{"compound": "polar orthorhombic ZrO2 (space group Pca2_1) with 3.12% of the cations replaced by Sr and 6.25% by Nb", "system": "stress-free, one quasi-random Zr29Nb2SrO64 cell", "method": "LDA", "remark": "not checked against measurements", "Hill-averaged bulk modulus [GPa]": 215, "shear modulus (Voigt–Reuss–Hill average) [GPa]": 105}
{"compound": "a 3-atom Ir cluster on Ge(100)-(2×1), with one H on each dimer atom", "system": "lowest form found, including any reaction with the surface", "method": "r²SCAN+rVV10", "remark": "this method missed its lab check; it reacts with the surface, and a lower structure may well be missing", "energy per atom to break the cluster up completely into isolated adatoms on the surface [eV]": 0.80, "excess energy per atom relative to the bulk metal [eV]": 1.13}
{"compound": "clean (-111) surface of monoclinic HfO2", "system": "one impact of a neutral 25 eV N atom, incident along the normal, on a line that passes 0.80 Å from O 1.2 Å below the top and 1.59 Å from Hf 1.2 Å below the top, slab at 0 K, depths below the host's highest atom, negative above it", "method": "r²SCAN molecular dynamics", "remark": "the total energy wasn't well conserved; one trajectory, not a mean", "kinetic energy of the impinging particle at a simulation time of 18.6 fs [eV]": 13.86, "kinetic energy of the impinging particle at a simulation time of 23.1 fs [eV]": 11.07, "kinetic energy of the impinging particle at a simulation time of 64.1 fs [eV]": 4.24, "kinetic energy of the impinging particle at a simulation time of 130.4 fs [eV]": 0.92, "kinetic energy of the impinging particle at a simulation time of 230.6 fs [eV]": 0.39, "kinetic energy of the impinging particle at a simulation time of 373.3 fs [eV]": 0.62}
{"compound": "a-In-Zn-O (cation ratio In:Zn = 1:2)", "system": "O atom (bonded to 4 Zn at 1.92 to 2.20 Å), defect-free, quenched sample 3", "method": "LAK on r²SCAN geometries", "remark": "such values missed their lab check; a learned potential made the glass", "C_Q(¹⁷O) [MHz]": 2.14}
{"compound": "a-Ga-Zn-O (cation ratio Ga:Zn = 5:1)", "system": "Ga atom (bonded to 5 O; 3.52 Å from the defect) at interstitial H (charge -1; as H on metal; nearest metals Zn at 1.7 Å, Ga at 1.7 Å, Ga at 2.6 Å, Ga at 2.6 Å and Ga at 3.3 Å)", "method": "r2SCAN", "remark": "not checked against measurements; a learned potential made the glass; usually not the lowest form at this charge; without the cell's charged background, about 0.2 eV higher per unit of positive charge; with the core hole its sign may differ", "Ga 1s XPS binding energy shift (initial-state approximation) referenced to the mean of all Ga sites in the defect-free film [eV]": -0.04, "initial-state Ga 1s core-level shift (CLS) from the same atom's binding energy in the pristine structure [eV]": 0.16}
{"compound": "Al(C2H5)F* → Al(C2H5)* + F* on Al/Ru-terminated RuAl(110)", "method": "rev-vdW-DF2", "remark": "this method missed its lab check; the top lies below the separated reactants or products", "activation barrier relative to the adsorbed reactant [eV]": 0.51}
{"compound": "alpha-Al2O3", "space_group": "R-3c, No. 167", "system": "silicon–silicon complex (Si_Al–Si_Al), charge +1, spin 1/2, about C1 symmetry, nucleus: Si with 6 O at 1.70 to 1.89 Å, part of the defect, 3.77 Å from the atom with the most spin", "method": "HSE06", "remark": "this charge is never the stable one; the isotropic part lacks core polarization", "Fermi-contact hyperfine coupling a for silicon-29 [MHz]": -28.4, "b(²⁹Si) (A∥ = a + 2b) [MHz]": -1.19}
{"compound": "rutile SnO2", "space_group": "P42/mnm", "system": "Pd on Sn's site, charge +1, spin 1/2, about C2v symmetry, nucleus: Sn with 6 O at 2.06 to 2.07 Å, 3.71 Å from the atom with the most spin, mean of 2 alike", "method": "HSE06", "remark": "the isotropic part lacks core polarization", "¹¹⁹Sn isotropic hyperfine parameter [MHz]": 3.86, "anisotropic ¹¹⁹Sn hyperfine coupling constant b (A∥ = a + 2b) [MHz]": -0.49}